Calculated properties

tantalum tin selenide TaSnSe4 (P2/m); r2SCAN+D3(BJ); total density of states (TDOS) at EF: 0.470 states/eV per atom
CaMnSSe (Cm), -0.8% uniaxial strain along [100]; PBEsol; average volume per atom: 20.5 A^3/atom
hcp Fe (P6_3/mmc); PBEsol; elastic modulus C13: 168.5 GPa; elastic modulus C33: 661.6 GPa; elastic modulus C44: 185.7 GPa
mercury zinc telluride Hg2ZnTe3 (Imm2); PBE; calculated E_gap: 0.00 eV